{"formula": "tetragonal SmAsO4 (samarium(III) arsenate)", "sg": "I41/a, #88", "case": "uniaxial strain ∥ [100]: -2.4%", "xc": "DFT-PBEsol", "volume [Å³ per atom]": 12.1}